DFT results

With r²SCAN+rVV10 shifted to the HSE06 gap, we obtain for C16H24Br2O8 (P-1) a refractive index extrapolated to infinite wavelength of 1.68, a high-frequency dielectric constant of 2.81, a refractive index at 589 nm of 1.71, a birefringence Δn at long wavelengths of 0.177, a 589 nm birefringence of 0.209 and an Abbe coefficient of 28.

With DFT (r2SCAN), we obtain for monoclinic strontium gold germanide SrAu₆Ge₂ (C2/m) an EFG Vzz (Sr) of -2.38 ×10²¹ V/m², an asymmetry parameter of the electric field gradient at Sr of 0.53, a Sr NQCC (absolute value) of 17.6 MHz, a position of the highest-frequency peak in the strontium NQR spectrum of 2.86 MHz, an EFG Vzz (Ge) of -4.50 ×10²¹ V/m² and an asymmetry parameter of the electric field gradient at Ge of 0.76.

Calculations on hexagonal intermetallic ScAg₃Zn₂ (P6₃/mmc) with DFT (r2SCAN) yield a distance between the nearest silver and zinc atoms of 2.61 Å and a distance between the nearest scandium and silver atoms of 2.92 Å.

With r²SCAN+rVV10, we obtain for monoclinic Br₃O₂Rb₄ (C2/c) an energy above the convex hull of 42 meV/atom, a cohesive energy (E_coh) of 3.11 eV atom⁻¹ and a theoretical density of 3.39 g/cm³.

With hybrid DFT (HSE06), we obtain for orthorhombic yttrium manganese indium selenide YMnInSe₃ (Cmcm) a theoretical min. direct gap of 2.06 eV.

With DFT (r2SCAN), we obtain for tetragonal magnesium scandium selenide MgSc₄Se₅ (I4/m) an interband ε2 at 3 eV of 0.71 and an interband ε2 at 5 eV of 7.8.

With DFT (r2SCAN), we obtain for trigonal rubidium calcium ruthenium oxide RbCaRu₂O₈ (P-3m1) a Rb 4p PDOS per atom integrated over occupied states of 6.0, a normalized first moment of the occupied Rb 4p projected density of states about EF of -10.23 eV, a Ru 4d PDOS per atom integrated over occupied states of 5.3, a normalized first moment of the occupied Ru 4d projected density of states about EF of -6.53 eV, an O 2p PDOS per atom integrated over occupied states of 4.8 and a normalized first moment of the occupied O 2p projected density of states about EF of -4.09 eV.

With DFT (r2SCAN), we obtain for rhombohedral nickel scandium chloride NiSc₇Cl₁₂ (R-3) an absolute difference between majority- and minority-spin VBM energies of 0.44 eV and an absolute difference between majority- and minority-spin CBM energies of 0.02 eV.